DFT results

According to r²SCAN+rVV10, a free-standing (011) film of 8 cation layers cut from polar orthorhombic (Pca21) HfO2 (polar axis c, with 2 × (F⁻ added on the positive face and O replaced by F on the negative face) per 37 Å² cell) (remark: not checked against measurements; it may have no barrier to the lower form; only metastable) has a mean bond distance from F to its 2 nearest-neighbor cations at the surface the polarization points toward of 2.19 Å, an average Bader charge on F atoms bonded to 2 cations at the positively polarized surface of -0.78 e, a mean bond distance from O to its 3 nearest-neighbor cations at the surface the polarization points toward of 2.10 Å and an average Bader charge on O atoms bonded to 3 cations at the positively polarized surface of -1.29 e.
According to r²SCAN+rVV10, a Pca2_1 ZrO$_{2}$ (010) slab in vacuum (6 cation layers) (polar axis c, with 2 × (O replaced by 2 F) on each face per 27 Å² cell) (remark: not checked against measurements; it may have no barrier to the lower form; only metastable) has an average M–F_2c bond length at the lower-vacuum-level surface of 2.14 Å and a mean Bader (AIM) charge per F atom bonded to 2 cations at the face whose vacuum level lies lower of -0.75 e.